Computed values

* rhombohedral Sr2TlInBr6 [R3, rhombohedral]: evGW0@r2SCAN calculated band gap Eg 5.72 eV
* orthorhombic Ta4Pd3Pt3 [Cmmm, orthorhombic]: MACE-MPA-0 (machine-learned potential) formation energy per atom -0.49 eV per atom